Task: estimate the SCAN result for CaCu5-type LaCu5 (P6/mmm) (remark: doubtful: it includes the strain energy of another functional's geometry).
Answer: ΔEf -0.16 eV atom⁻¹
In experiments on it, the formation enthalpy is -75.7 kJ/mol, or -0.131 eV/atom (298 K).

Q: What does PET-MAD-S 1.6 (machine-learned potential) give for HfTa4C5 (C2/m)?
A: The ΔEf is -0.82 eV atom⁻¹.